DFT results

At the DFT-HSE06 level, Sn₂ZnCdTe₄ (P3m1, No. 156) (+2% biaxial strain in the (0001) plane) shows a calculated band-gap energy of 0.59 eV.
At the B3PW91 level, FrNa₂LiCu₂P₂ (C2/m, No. 12) (at 4 GPa) (remark: doubtful) shows a calculated band-gap energy of 1.40 eV.
At the HSEsol level, Au₅Li (P-62m, No. 189) shows a calculated band-gap energy of 0.00 eV.
According to DFT-HSE06, Sr₂CoGe (R3m, No. 160) (-1% uniaxial strain along [0001]) has a calculated band-gap energy of 0.00 eV.
According to DFT-PBEsol, Hf₆NO (P-3, No. 147) has a calculated band-gap energy of 0.00 eV.
At the HSE12s level, LuTaSe₄ (P2/c, No. 13) shows a calculated band-gap energy of 1.14 eV.
At the HSE12s level, PbSiP₂ (I-42d, No. 122) (on the lattice of CdSiP2) shows a calculated band-gap energy of 0.00 eV.
At the HISS level, C₆N₆O₃ (P2₁, No. 4) shows a calculated band-gap energy of 4.17 eV.